Calculated properties

According to DFT-r2SCAN, hexagonal Hf5Si3B (P6_3/mcm) has a computed bandgap of 0.0 eV. According to DFT-r2SCAN, rhombohedral ordered In0.5Ga0.5F3 (R-3) has a mean atomic volume of 13 A^3/atom. At the strained cells' levels (r2SCAN, without spin-orbit coupling) level, rhombohedral GaGe2AsTe6 (R3) (temperature: 600, bands: hse06, carriers: holes, doping: 19) shows a valence-band deformation potential of 1.8 eV. According to DFT-r2SCAN, CsTi6Ge4Si2Te6 (Fmmm) has a computed bandgap of 0.0 eV. According to r2SCAN+rVV10, the tetragonal HgCd2 (1 1 1) surface (I4/mmm) has a vacuum work function of 4.1 eV. According to DFT-r2SCAN, tetragonal Ho14Ni3Ga3 (P4_2/nmc) (remark: 4f moments left out) has a total magnetic moment per atom of 0.0 μB per atom. According to DFT-r2SCAN, cubic Au3Ge2Si3P6 (I-43m) has a mass density of 6.37 g/cm^3. At the anisotropic Eliashberg theory in r2SCAN level, Zr2H3S2 (R3m) (spin-orbit: if heavy) shows an anisotropic Eliashberg Tc (r2SCAN, with any spin-orbit correction) of 29.9 K. According to rev-vdW-DF2, trigonal HfMoTe2S2 (P-3m1) has a total magnetic moment per atom of 0.0 μB per atom. At the evGW0 level, hexagonal AlSi2C2N (P6_3mc) shows a computed bandgap of 4.4 eV. At the DFT-HSE06 level, Cs4KGeAs3 (Pnma) shows a mean atomic volume of 39 A^3/atom. According to DFT-r2SCAN, monoclinic Rh8ZnSi3 (Pm) (spin-orbit: if heavy) has a r2SCAN resistivity of a square wire of width 8 nm at room temperature, including any spin-orbit correction of 65.0 micro-ohm cm. According to DFT-r2SCAN, CaPbS2 (I41/amd) has a mass density of 5.17 g/cm^3, an energy relative to competing phases of 18 meV/atom and a crystal binding energy relative to isolated atoms of 4.25 eV per atom. According to r2SCAN, for its lowest face, rhombohedral AgBe3AlO5 (R3m) has an E_surf of 1.33 J m⁻² and an ionisation potential (IP) of the facet of 5.77 eV. According to DFT-r2SCAN, tetragonal MnAg2 (P4/nmm) has a total magnetic moment per atom of 0.0 μB per atom. At the r2SCAN+rVV10 level, hexagonal Rb3O (P6_3/mcm) shows a ΔEf of -0.8 eV per atom.